* Sc6Nb2C7 (space group Fm-3m): r²SCANh ρ 4.65 g/cm³, energy relative to competing phases 48 meV atom⁻¹
* YInSe₂ (space group R-3m): r²SCAN electronic part of the relative permittivity at the r²SCAN level 8.48
* Cu2NiGe (space group Pmmn): r²SCAN ρ 9.06 g/cm³, energy relative to competing phases 66 meV atom⁻¹, cohesive energy 4.15 eV per atom, electronic DOS g(E_F) 0.35 per eV per atom
* Na₂CaGeO₄ (space group Pmn2₁): r²SCAN atomic volume 14.8 A^3/atom
* K₄Ba₁₀CuNb₁₅O₅₀ (space group P2/m): HSE06 calculated electronic band gap 1.84 eV
* (001) Ta₈Pt₂C₇ surface (space group P4/mmm): r²SCAN F adsorption energy (r2SCAN) -1.58 eV
* Ga₂Te₂Se (space group Cc): r²SCAN+rVV10 E_form -0.48 eV per atom
* Li₇Hf₁₄N₁₈ (space group C2/m), compare: mixture: RPBE V_RPBE 11.24 A^3/atom, RPBE enthalpy of formation ΔH_f at 0 K -1.295 eV per atom
* CuB₂O₄ (space group Pccn): r²SCAN E_form -1.99 eV per atom
* Si3AsH6 (space group P-3), (0001) surface: r²SCAN ionisation energy 6.58 eV
* cubic SrZrO₃ (space group Pm-3m): r²SCAN ρ 5.28 g/cm³, energy relative to competing phases 51 meV atom⁻¹, cohesive energy 6.73 eV per atom; vs lab value: density 5.48 g/cm³ (cubic, theoretical density)
* K2HfO3 (space group Immm), (001) surface: r²SCAN+rVV10 surface energy γ 0.30 J/m²